When the (0001) surface of Hf6In3C4 [P-6m2] is calculated with r²SCAN, the surface formation energy is 0.77 J/m².
When AlP [Pbam] is calculated with r²SCAN, the computed bandgap energy is 1.41 eV. As measured, AlP (cubic, F-43m) has a band gap of 2.4 eV (298 K).
When KNaSnS3 [Pnma] is calculated with r²SCAN, the crystal density is 2.69 g/cm3, the E$_{compound}$ − E$_{competing}$ phases is 47 meV/atom and the atomization energy per atom is 3.35 eV per atom.
When Ta8N13 [C2/m] is calculated with r²SCAN, the modulus of rigidity (G) is 113 GPa and the tensile modulus is 297 GPa.
We ran r²SCAN on cubic AlF$_3$ and found that its crystal density is 3.00 g/cm3, its E$_{compound}$ − E$_{competing}$ phases is 10 meV/atom and its atomization energy per atom is 5.42 eV per atom. Experiment gives AlF3 (R-3c) a density of 3.07 g/cm³ (288 to 298 K) and a cohesive energy of 5.3571 eV per atom (298 K, standard enthalpy of atomisation).
When GaPd$_2$Mg [#123] is calculated with r²SCAN, the modulus of rigidity (G) is 34 GPa and the tensile modulus is 94 GPa.
We ran a learned potential, on slabs that it relaxed and DFT didn't on Zr3O [P6222] and found that its average surface energy of the equilibrium crystal shape from slabs relaxed with a machine-learned potential rather than DFT is 2.04 J/m², its surface area share of the dominant form in the equilibrium morphology (slabs relaxed by ML potential, not DFT) is 33 %, its Wulff shape flatness (MLIP-relaxed slabs, no DFT relaxation) is 1, its elongation of the Wulff polyhedron based on surface slabs relaxed by a machine-learned force field instead of DFT is 1.03 and its Wulff shape sphericity (MLIP-relaxed slabs, no DFT relaxation) is 0.96.
When HfBaAs$_2$ [#166] is calculated with r²SCAN, the E$_{form}$ is -1.27 eV per atom.
We ran LDA on SmNi4P2 (samarium nickel phosphide) [Pnnm] and found that its bulk modulus B$_0$ is 194 GPa.
We ran r²SCAN on Ac2CuO4 [P4/nmm] and found that its modulus of rigidity (G) is 62 GPa and its tensile modulus is 161 GPa.
When NiGeTeO6 [P-31c] is calculated with r²SCAN+U, the highest magnetic moment on any atom is 1.76 μB, the saturation magnetic polarisation J$_s$ is 0.00 T and the FM stabilisation energy against the most favourable competing order is -6 meV per magnetic atom.
We ran r²SCAN on GaMg$_4$LiF$_{12}$ [#109] and found that its modulus of rigidity (G) is 49 GPa and its tensile modulus is 125 GPa.
When the (0001) surface of UPt3 [P63/mmc] is calculated with GGA-PBEsol, the workfunction is 4.47 eV.
When Al$_2$Ac [#191] is calculated with r²SCAN, the signed spin polarisation of the current (majority +, minority −) is 0.00 %, the ħω_p (minimum over directions) is 3.33 eV, the maximum plasma frequency over all directions is 3.89 eV, the ρ × λ is 19.4 10⁻¹⁶ Ω m², the best-axis resistivity scaling figure of merit ρ$_0$ × λ is 17.5 10⁻¹⁶ Ω m² and the ρλ figure of merit along the least favorable axis is 24.8 10⁻¹⁶ Ω m².
We ran r²SCAN on PdBe [Pnma] and found that its bulk modulus B$_0$ is 178 GPa.
When Bi$_2$Sn$_3$Pt$_4$Zr$_5$K$_2$Te$_2$ [#119] is calculated with r²SCAN+rVV10, the magnetization M is 0.00 Bohr magnetons per atom.
We ran r²SCAN on Be$_2$BaAs$_2$ [#139] and found that its magnetization M is 0.00 Bohr magnetons per atom.
We ran r²SCAN on the (100) Zn$_2$Cu$_3$Pd surface [#5] and found that its workfunction is 4.77 eV.
When NiAs-type MgSe is calculated with HSE, the computed bandgap energy is 3.35 eV. Measurements on MgSe (zinc blende, F-43m) find a band gap of 4.05 eV (300 K).
We ran r²SCAN on BaOsF6 [R-3] (remark: the magnetic order is undecided) and found that its highest magnetic moment on any atom is 1.03 μB, its saturation magnetic polarisation J$_s$ is 0.20 T and its FM stabilisation energy against the most favourable competing order is 1 meV per magnetic atom.
We ran r²SCAN+rVV10 on B$_2$AsP [#115] and found that its crystal density is 4.21 g/cm3, its E$_{compound}$ − E$_{competing}$ phases is 23 meV/atom and its atomization energy per atom is 5.08 eV per atom.
We ran r²SCAN on ZnIrSc [#63] and found that its E$_{form}$ is -0.76 eV per atom.
We ran r²SCAN on Al$_2$Ca$_4$Sb$_2$Se$_3$ [#164] and found that its magnetization M is 0.00 Bohr magnetons per atom.
When Y2NiSi3 [Fmmm] is calculated with r²SCAN, the computed bandgap energy is 0.00 eV.
When Ni$_3$Mg$_{10}$O$_{16}$ [#59] is calculated with HSE, the volume is 9.8 Å³/atom.
When a neutral vacant W site in W$_3$SeF$_{16}$ [#1] is calculated with r²SCAN+rVV10, the vacancy-induced change in total magnetic moment is 0.00 μB.
We ran r²SCAN on TiAl12 [Im-3] and found that its magnetization M is 0.00 Bohr magnetons per atom.
We ran r²SCAN on double perovskite TaAlCa$_2$O$_6$ and found that its ε$_s$ is 21.1. As measured, Ca(Al0.5Ta0.5)O3 (alloy, perovskite, P21/c) has a static permittivity of 20 (ceramic, microwave frequency).
We ran r²SCAN on Pt$_3$Ni$_2$Mn [#164] and found that its crystal density is 15.14 g/cm3, its E$_{compound}$ − E$_{competing}$ phases is 47 meV/atom, its atomization energy per atom is 5.24 eV per atom and its D(E$_F$) is 0.52 per eV per atom.
When the (12$\bar{2}$) MoVTiN$_3$ surface [#11] is calculated with r²SCAN, the surface formation energy is 2.58 J/m².
When AlCa$_5$SiSb [#46] is calculated with r²SCAN, the magnetization M is 0.00 Bohr magnetons per atom.
We ran r²SCAN+rVV10 on Hf$_6$BaN$_8$ [#10] and found that its area-weighted mean surface energy from the Wulff construction is 1.21 J/m², its percentage of total facet area from the dominant form in the equilibrium morphology is 53 %, its equilibrium morphology flatness is 2.54, its elongation of the Wulff shape is 1.01, its sphericity of the equilibrium crystal shape is 0.77 and its energy of formation of a 5 nm nanocrystal is -1.694 eV per atom.